DFT results

Compound & Space group & Method & Remark & Result \\
\hline
cubic Ti$_4$MgO$_8$ & F$\bar{4}$3m, cubic & r2SCAN & the magnetic order is undecided & largest atomic moment 0.25 μB; magnetisation 0.00 T; size of the spin polarisation at Fermi level 0.00 %; lead of parallel spins over the best other order -3 meV per magnetic atom \\
SrZn2O3 & Cmc21 & r2SCANh & - & static permittivity 9.3 \\